Computed values

At the LDA level, Cd4Na4As3P (space group P-43m, no. 215) shows a ΔH_mix relative to NaCdAs (F-43m) and NaCdP (F-43m) of 2.081 meV/atom.
At the PET-OMAD-S (machine-learned potential) level, Mo6W5V (space group Immm, no. 71) shows a lowest optical phonon frequency at Γ (imaginary shown as negative) of 121.9 cm-1.
At the r²SCAN level, P at the Si position (PSi) (site 1 of 3) in SnSi7C8 (space group Fmm2, no. 42) (1 in 14) shows a computed widest DOS gap near the Fermi level E_F of 1.685 eV and a computed E_LUMO − E_HOMO of 0.000 eV.
According to SG4, NbTa3Hf4N4 (space group I4mm, no. 107) has a mean atomic volume of 14 Å³ per atom.
According to GGA-PBEsol, AgPdSrBa (space group C2, no. 5) has an elastic Debye temperature θ_D of 173.2 K.
According to PET-OMAD-S (machine-learned potential), GaRhRuTa(100) (space group I-4m2, no. 119) (8.2 Å film) has a surface energy γ of 2.3 J/m^2.
According to GGA-PBEsol, Os2NpSi2(100) (space group I4/mmm, no. 139) (6.2 Å film) has a total magnetic moment per atom of 0.8 μB/atom.
At the r²SCAN level, Al8Ca3Ba (space group Cm, no. 8) shows an a-axis lattice constant of 9.939 angstrom, a cell length b of 5.728 angstrom and a lattice parameter c of 9.993 angstrom.
At the HSE06 level, the (100) surface of Sr2BeP2 (space group Cmc21) (3.9 Å film) shows an electron affinity (EA) of 2.4 eV.
At the r2SCAN+SOC level, Cu2Pd3Mg (space group P-3m1, no. 164) (remark: doubtful: it includes the strain energy of another functional's geometry) shows a ΔH_f of -0.4 eV atom⁻¹.
According to r²SCAN, Mn3WTi2 (space group P4/mmm, no. 123) has a ΔH_f of -0.1 eV atom⁻¹.
According to r2SCAN+SOC, the (001) surface of TiPd4 (space group I4/m) (7.7 Å film) has a surface energy γ of 1.8 J/m^2.